First-principles data

1. indium tin sulfide (In₄SnS₃) in I4/mmm: PET-MAD-S 1.6 (machine-learned potential) modulus of rigidity (Hill average) 17.10 GPa, E_VRH 46.65 GPa, elastic stiffness coefficient c11 100.6 GPa, elastic stiffness coefficient c12 29.67 GPa, elastic stiffness coefficient c13 33.78 GPa, elastic stiffness coefficient c33 121.8 GPa
2. MgLaNi2P2 in P-3m1: MACE-MPA-0 (machine-learned potential) modulus of rigidity (Hill average) 46.77 GPa, E_VRH 119.8 GPa, elastic stiffness coefficient c11 208.3 GPa, elastic stiffness coefficient c12 78.25 GPa, elastic stiffness coefficient c13 64.36 GPa, elastic stiffness coefficient c33 83.68 GPa
3. magnesium tantalum nitride (MgTaN₂) in R3̄m: PET-OMat-S (machine-learned potential) modulus of rigidity (Hill average) 137.0 GPa, E_VRH 337.6 GPa, elastic stiffness coefficient c11 434.4 GPa, elastic stiffness coefficient c12 139.3 GPa, elastic stiffness coefficient c13 88.14 GPa, elastic stiffness coefficient c33 396.6 GPa
4. SnGeMnTe4 in Cm: MACE-MPA-0 (machine-learned potential) modulus of rigidity (Hill average) 9.94 GPa, E_VRH 26.95 GPa, Γ-point frequency of the computational cell's topmost phonon branch 173.5 cm⁻¹, E_mix (ref. Sn₂MnTe₄ and Ge₂MnTe₄, both C2/m) 9.066 meV atom⁻¹, polycrystalline Poisson's ratio ν (Hill average) 0.356, longitudinal acoustic velocity (polycrystalline average) 2.690 km/s
5. Rb3ScBr6 in R-3: SevenNet-0 (machine-learned potential) modulus of rigidity (Hill average) 4.91 GPa, E_VRH 13.21 GPa, elastic stiffness coefficient c11 19.95 GPa, elastic stiffness coefficient c12 11.96 GPa, elastic stiffness coefficient c13 9.48 GPa, elastic stiffness coefficient c33 26.08 GPa
6. cesium mercury titanium sulfide (Cs₂Hg₃Ti₂S₈) in P1̄: MACE-MPA-0 (machine-learned potential) modulus of rigidity (Hill average) 5.10 GPa, E_VRH 13.01 GPa, polycrystalline Poisson's ratio ν (Hill average) 0.276, longitudinal acoustic velocity (polycrystalline average) 1.958 km/s, transverse elastic wave velocity in the polycrystal 1.089 km/s, θD from elastic constants 114.4 K
7. Hg₂Zn₃Se₄Te in R3m: Stillinger-Weber (force field) modulus of rigidity (Hill average) 25.19 GPa, E_VRH 66.77 GPa, elastic stiffness coefficient c11 106.5 GPa, elastic stiffness coefficient c12 49.94 GPa, elastic stiffness coefficient c13 41.53 GPa, elastic stiffness coefficient c33 95.97 GPa
8. hafnium platinum silicide (HfPtSi) in Pnma: PET-OMAD-S (machine-learned potential) modulus of rigidity (Hill average) 93.21 GPa, E_VRH 239.8 GPa, polycrystalline Poisson's ratio ν (Hill average) 0.287, longitudinal acoustic velocity (polycrystalline average) 4.704 km/s, transverse elastic wave velocity in the polycrystal 2.572 km/s, θD from elastic constants 340.4 K